Compound	Case	Functional	Remark	ε(+1/0) − E_VBM, 4H-SiC [eV]
Si-for-C substitution in the near-interface region of the SiO2/4H-SiC(1-100) stack	2.1 Å into the 4H-SiC from interface 2, at a site bonded to 4 Si	HISS	one site in one model; a metastable level in HSE06; the same calculation in HSE06 missed its lab check	0.54